{"compound": "monoclinic hafnium oxide", "space_group": "P21/c", "system": "substitutional Au on the Hf site, charge -2, spin 1/2, about C1 symmetry, nucleus: Hf with 7 O at 2.05 to 2.29 Å, 3.04 Å from the atom with the most spin", "method": "r2SCAN on HSE06 geometries", "remark": "hardly checked against measurements for such a metal; the isotropic part lacks core polarization", "A_iso(¹⁷⁷Hf) [MHz]": -5.92, "axial hyperfine constant b of hafnium-177 with A∥ = a + 2b [MHz]": -0.24}
{"compound": "hydroxylated w-ZnO(0001) with a bridging OH coverage of 5.6 nm⁻²", "system": "Cl atom (bonded to Zn of the surface) of reacted SiMe3Cl (split into C3H9Si (on O) and Cl (on Zn)), coverage 0.92 per nm²", "method": "r2SCAN+rVV10", "remark": "the slab has an unscreened polarization field; other products may be lower", "length of the Cl-Zn bond to the substrate [Å]": 2.40, "height z (z = 0 at the top heavy atom of the adsorbate-free surface) [Å]": 0.6}
{"compound": "Cl at the Σ9 (114)[1-10] symmetric tilt grain boundary in bcc Mo", "system": "substituting on the most open Mo site, one solute atom per 0.84 nm²", "method": "r²SCAN", "remark": "this method missed its lab check; the solute relaxes over 1 Å off that site", "E_seg vs. substitutional solute in bulk Mo (E_seg < 0: segregation favored) [eV]": -1.97}
{"compound": "OH-covered a-Ta2O5 with 4.7 OH nm⁻²", "system": "reaction O-H* + Ti(NMe2)4 → O-Ti(NMe2)3* + HNMe2 (first ligand exchange), 1.27 nm² cell", "method": "HSE06-D3(BJ)//r2SCAN+rVV10", "remark": "r2SCAN+rVV10 missed its lab check on barriers; no saddle was found; one patch of a glass that a learned potential made; the barrier from the intact adsorbed state is unknown", "overall reaction barrier, maximum energy rise from any state to a subsequent state, including product desorption [eV]": 0.35}
{"compound": "electron-impact dissociative attachment of SiFBr2I gas forming SiBr2I and F⁻", "method": "r2SCAN-D4//ωB97X-D3(BJ)", "remark": "not checked against measurements", "thermochemical threshold at 0 K [eV]": 2.85}
{"compound": "non-crystalline In–Ga–Zn oxide with [In]:[Ga]:[Zn] = 3:1:1", "system": "O atom (bonded to 2 In, 1 Ga and 1 Zn; 3.07 Å from the defect) at an O vacancy (charge +2; the missing O was bonded to 3 In; nearest metals In at 2.2 Å, In at 2.2 Å, In at 2.7 Å, In at 3.4 Å and In at 3.6 Å)", "method": "r²SCAN", "remark": "not checked against measurements; a learned potential made the glass; includes a lasting rearrangement of the glass; without the cell's charged background, about 0.2 eV higher per unit of positive charge; with the core hole its sign may differ", "initial-state O 1s core-level binding energy shift relative to the O average in the defect-free film [eV]": 0.33, "O 1s binding energy shift without final-state effects, relative to the same atom in the absence of the defect [eV]": 0.31}
{"compound": "trivalent Si center back-bonded to two Si atoms and one O atom near the interface of Si(001)/SiO2/HfO2", "system": "0.5 Å into the Si from interface 4, the lower (001) face of Si against SiO2, total charge 0, reaction: among the atoms of Si-H + HF, a step that breaks Si-H, O-H and Hf-F and forms Si-F, Hf-H and H-H", "method": "r2SCAN+rVV10", "remark": "one path at one site in one model; the start differs between HSE06 and r2SCAN; not checked against measurements", "E(initial) w.r.t. isolated passivated site (q = 0) + gas-phase HF [eV]": -0.74}
{"compound": "low-density amorphous InGaZnO4 (5.24 g/cm³)", "system": "O atom (bonded to 2 Ga and 1 Zn; 2.78 Å from the defect) at an O vacancy (charge +2; the missing O was bonded to 2 Ga and 1 Zn; nearest metals Ga at 2.2 Å, Zn at 2.3 Å, Ga at 2.6 Å, Zn at 3.0 Å and Ga at 3.3 Å)", "method": "HSE06 on r2SCAN geometries", "remark": "such values missed their lab check; a learned potential made the glass; the structure isn't a minimum in HSE06; includes a lasting rearrangement of the glass", "¹⁷O C_Q [MHz]": 5.99}
{"compound": "the reaction SiBrI2* → SiBrI* + I* on Si-terminated hexagonal MoSi2(10-11)", "method": "harmonic transition-state theory on optB88-vdW//rev-vdW-DF2", "remark": "the same calculation in rev-vdW-DF2 missed its lab check on barriers; the surface itself rearranges", "log10 kf(200 °C) in s⁻¹": 11.8, "log10 kf(300 °C) in s⁻¹": 12.0, "log10 kf(400 °C) in s⁻¹": 12.1, "log10 kb (s⁻¹ per site, unit coverages) at 300 °C": 4.2}
{"compound": "bare α-Al2O3(0001)", "system": "Cl atom (in Cl3Hf; bonded to Hf) of the adsorbed product of the step HfCl4 → HfCl3* + Cl*, coverage 0.73 per nm²", "method": "HSE06 ΔSCF on r2SCAN+rVV10 geometries", "remark": "its lab check passed, but had no case like this; the product may have lower forms", "Cl 2p3/2 core-electron binding energy (CEBE) from the adsorbate-free substrate's vacuum level on a scale anchored to one measured line [eV]": 203.42}
{"compound": "clean (010)-oriented NiSi surface (Pnma convention, b shorter than a and c)", "system": "Cl atom (in Cl2P; bonded to P, and to Ni of the surface) of reacted PCl3 (split into Cl2P (on Ni and Si) and Cl (on Si)), coverage 0.89 per nm²", "method": "r2SCAN ΔSCF on r2SCAN+rVV10 geometries", "remark": "its lab check passed, but had no case like this; the thin slab distorts; the surface is metastable, as it has a lower form; other products may be lower", "EB(Cl 2p3/2) (EF = 0, calibrated to one experimental line) [eV]": 199.41}
{"compound": "P21/c monoclinic phase of Hf0.5Zr0.5O2 with Eu dopants at 18.8% of cation sites and charge-neutralizing O vacancies at 4.69% of sites", "system": "stress-free, one quasi-random Hf13Zr13Eu6O61 cell", "method": "r2SCAN+rVV10", "average Bader charge of Eu [e]": 2.20, "average Bader charge of Hf [e]": 2.72, "average Bader charge of Zr [e]": 2.66, "average Bader charge of O [e]": -1.36}
{"compound": "Ru(0001) surface with a 1/4 ML p(2×2) oxygen adlayer in hcp hollow sites", "system": "Cl atom (bonded to 3 Ru of the surface) of reacted MoOCl4 (split into Cl3MoO (on O and Ru) and Cl (on Ru)), coverage 0.99 per nm²", "method": "r2SCAN+rVV10", "remark": "other products may be lower", "closest Cl–Ru contact distance to the surface [Å]": 2.45, "longest Cl–Ru bond length to the surface [Å]": 2.51, "height z (z = 0 at the top heavy atom of the adsorbate-free surface) [Å]": 0.8}
{"compound": "gas-phase reaction ZnMe(OH) → Zn(OH) + Me", "method": "ωB97M(2)//PBE0-D3(BJ)", "remark": "the same calculation in ωB97M-V missed its lab check", "bond-breaking enthalpy at 298 K [kJ mol⁻¹]": 321.9}
{"compound": "Zr(NMe2)4 adsorbed on bare RuAl(110)", "system": "coverage 1.00 per nm², intact", "method": "vdW-DF2", "remark": "the same calculation in r2SCAN+rVV10 missed its lab check", "adsorption energy (negative if bound) [eV]": -1.72}
{"compound": "gas-phase reaction Al(tBu)3 → AlH(tBu)2 + Me2C=CH2", "method": "PBE0-D3(BJ)", "remark": "the same calculation in ωB97M-V missed its lab check", "enthalpy of activation at 298 K (one step) [kJ mol⁻¹]": 117.2, "one-step entropy change on activation at 298 K and 1 bar [J/(mol K)]": -5}
{"compound": "[Ru(SO4)(OH)(H2O)4](aq)", "system": "octahedral, doublet, ligand bound by 1 sulfuryl O; ligand, in any protonation state: sulfate", "method": "B3LYP-D4/C-PCM with 12 explicit outer waters", "mean bond length from Ru to the ligand's sulfuryl O [Å]": 2.035, "average Ru–O(hydroxide) bond length [Å]": 1.951, "average ruthenium–water bond length [Å]": 2.114, "hydrogen-bond number NHB (donor: solute, acceptor: outer waters)": 7, "count of accepted hydrogen bonds from outer-sphere water": 7}
{"compound": "non-crystalline In–Ga–Zn oxide with [In]:[Ga]:[Zn] = 4:2:3", "system": "O atom (bonded to 2 In and 1 Zn; 2.97 Å from the defect) at an O vacancy (charge 0; the missing O was bonded to 1 In, 1 Ga and 1 Zn; nearest metals Ga at 1.5 Å, Zn at 1.6 Å, In at 2.1 Å, In at 3.2 Å and In at 3.4 Å)", "method": "r²SCAN", "remark": "such values missed their lab check; a learned potential made the glass", "¹⁷O C_Q [MHz]": 3.35, "EFG tensor asymmetry": 0.77}
{"compound": "gas-phase ion-pair formation e⁻ + AlMe2(PH3) → AlMe2⁻ + PH3⁺ + e⁻", "method": "B2GP-PLYP-D3(BJ)//ωB97X-D3(BJ)", "remark": "not checked against measurements", "thermochemical threshold at 0 K [eV]": 9.28}
{"compound": "gas-phase reaction Hf(OMe)3(SH) → Hf(OMe)3 + SH", "method": "a collision-limit estimate on ωB97M(2)//PBE0-D3(BJ)", "remark": "not checked against measurements", "log10 of an upper bound on the high-pressure rate constant in s⁻¹ at 200 °C": -24.8, "log10 of an upper bound on the high-pressure rate constant in s⁻¹ at 300 °C": -17.1, "log10 of an upper bound on the high-pressure rate constant in s⁻¹ at 400 °C": -11.7}
{"compound": "gaseous Ni(CO)2(OH2)", "system": "name: aquadicarbonylnickel", "method": "binary-encounter-Bethe (BEB) theory on Hartree-Fock orbitals with an ωB97M-V threshold", "remark": "not checked against measurements; its ionization threshold is unsure; Hartree-Fock's electronic state may differ from DFT's", "rate coefficient for ionization by electron impact (Maxwell–Boltzmann distribution, k_BT_e = 2 eV) [m³/s]": 3.3e-16, "rate coefficient for ionization by electron impact (Maxwell–Boltzmann distribution, k_BT_e = 3 eV) [m³/s]": 1.9e-15, "rate coefficient for ionization by electron impact (Maxwell–Boltzmann distribution, k_BT_e = 5 eV) [m³/s]": 1.1e-14, "rate coefficient for ionization by electron impact (Maxwell–Boltzmann distribution, k_BT_e = 10 eV) [m³/s]": 5.9e-14}
{"compound": "HfO2 in the orthorhombic Pbcn structure with 9.38% Ce substitution on the cation sublattice", "system": "stress-free, one quasi-random Hf29Ce3O64 cell", "method": "r2SCAN+rVV10", "volume per cation [Å^3]": 36.85}
{"compound": "interstitial O at the metastable form of the coincidence interface of tetragonal MoSi2(110) with O-terminated α-quartz SiO2(0001)", "system": "one solute atom per 1.59 nm², matched at 9:7 surface cells, rotated by 19°, SiO2 strained by 4.4% and 4%", "method": "GGA-PBEsol", "remark": "the same calculation in r2SCAN missed its lab check; an idealized interface, with no sites tried inside the SiO2; the partner has distorted; the clean interface may be only metastable; the conductor would break within itself first; the fracture surfaces are metastable; the bare oxygen-rich face may have a lower form", "effect of solute on work of separation, per solute atom, Rice-Wang (positive = cohesion-enhancing, negative = embrittling), MoSi2-side fracture surface carrying the solute [eV]": 0.76}
{"compound": "Cu(111) (clean surface)", "system": "reaction Ru(EtCp)2 → C14H17Ru* + H* (by C-H scission; Ru(EtCp)2 = bis(ethylcyclopentadienyl)ruthenium) at a full inhibitor layer of 1-octanethiol (bound by OctSH → C8H17S* + ½ H2; 6.1 per nm²), less one molecule per cell,, 1.48 nm² cell, gas at 10 Pa", "method": "transition-state theory on r2SCAN+rVV10", "remark": "not checked against measurements; a structure isn't fully relaxed; from a constrained structure, not a true saddle; the final products' energy is unknown; with estimated vibrations", "log₁₀ of the net reaction rate per surface site (s⁻¹) at 150 °C, side reactions ignored": -37.3, "log₁₀ of the net reaction rate per surface site (s⁻¹) at 250 °C, side reactions ignored": -30.3, "log₁₀ of the net reaction rate per surface site (s⁻¹) at 350 °C, side reactions ignored": -25.5}
{"compound": "4H-SiC", "space_group": "P63mc", "system": "interstitial O, 4H polytype, charge +1, spin 1/2, about Cs symmetry, nucleus: C with 4 Si at 1.85 to 1.90 Å, 2.78 Å from the atom with the most spin, mean of 2 alike", "method": "DD-PBE0 on HSE06 geometries", "carbon-13 contact hyperfine coupling [MHz]": 18.7, "dipolar part of the ¹³C hyperfine interaction, (A∥ − A_iso)/2 [MHz]": 3.59, "Voronoi spin population of the atom [electrons]": 0.032}
{"compound": "lone zinc atom on a free-standing one-layer 1T-PtSe2 membrane with one missing Se atom in the top face", "method": "HSE06+rVV10 on r2SCAN+rVV10 geometries", "remark": "the same calculation in r2SCAN+rVV10 missed its lab check", "binding energy at the most stable site, relative to the free atom (positive = bound) [eV]": 2.01, "ETS − E_free atom for penetration through the sheet [eV]": -0.19, "energy relative to an adatom on the pristine sheet at its deepest site [eV]": -1.82, "energy change from an adatom on the pristine sheet to the transition state for crossing the sheet [eV]": 0.00}
{"compound": "layered hexagonal (held flat) Al0.75Sc0.25N with B on 4.17% of the cation sites", "system": "stress-free, one quasi-random Al34Sc12B2N48 cell", "method": "r2SCAN+rVV10", "effective coordination number (ECN) of N": 4.0, "mean bond length at N sites [Å]": 1.938}
{"compound": "HfOF2 (amorphous)", "system": "reaction Hf* + 4 F* + 3 Al(CH3)3(g) → Hf vacancy + HfF(CH3)3(g) + 3 AlF(CH3)2(g) at a top Hf atom (originally bonded to 6 F), 1.39 nm² cell", "method": "ωB97M-V//r2SCAN+rVV10", "remark": "r2SCAN+rVV10 missed its lab check on which materials etch; one site of one small amorphous model", "overall reaction energy, normalised to the number of atoms removed [eV]": 3.74}
{"compound": "MnCl2(10-14)", "system": "reaction Mn* + TMEDA(g) → Mn(TMEDA)* (TMEDA = tetramethylethylenediamine) at a top Mn atom (originally bonded to 5 Cl), 1.58 nm² cell", "method": "rev-vdW-DF2//r2SCAN+rVV10", "remark": "not checked against measurements", "reaction energy of ligand uptake [eV]": -1.43}
{"compound": "W(110) (clean surface)", "system": "(diisopropylamino)silane adsorbed on a full inhibitor layer of butanethiol (bound by BuSH → C4H9* + S* + ½ H2; 2.7 per nm²), 1.48 nm² cell, gas at 10 Pa", "method": "transition-state theory on r2SCAN+rVV10", "remark": "not checked against measurements; the inhibitors move aside, over an unknown barrier; with estimated vibrations", "log10 of the equilibrium fractional coverage of the molecular (non-dissociated) precursor state at 250 °C, ignoring its reactions": -0.9}
{"compound": "zinc-blende GeSi", "space_group": "F-43m", "system": "Sb on Ge's site, with the pure elements as reservoirs", "method": "HSE06", "remark": "not checked against measurements", "midgap formation energy [eV]": 0.78, "equilibrium charge state for a mid-gap Fermi level [e]": 1, "defect formation energy at the valence band maximum (q = +1) [eV]": 0.23}
{"compound": "TiF4 adsorbed on α-cristobalite SiO2(101) with a mixed termination of 2.4 trimethylsiloxy and 2.4 OH nm⁻²", "system": "coverage 0.61 per nm², intact", "method": "rev-vdW-DF2//r2SCAN+rVV10", "remark": "not checked against measurements; distant slab atoms move, so it may depend on the cell's size; one of several forms of this termination", "adsorption energy (negative if bound) [eV]": -0.57}